Calculated properties

crystal	space group	method	remark	result
In-Sc-Ag compound InSc3Ag2	P4/mmm	LDA	-	lowest optical phonon at the zone centre (negative if imaginary) 79.25 cm⁻¹
Al2AsSbO8	Cmmm	MACE-MPA-0 (machine-learned potential)	without LO-TO splitting	highest zone-center phonon frequency 787 cm-1